First-principles data

With DFT (LDA), we obtain for Li2AgSb (F-43m, #216) (remark: doubtful: the gap is so narrow that the bands may be crossed or inverted) a calculated band gap of 0.0 eV.
With DFT (PBE), we obtain for antifluorite Mg2Ge (Fm-3m) (remark: doubtful: it includes the strain energy of another functional's geometry) a formation energy of -0.3 eV/atom. When it is measured, the formation enthalpy is -115 kJ/mol.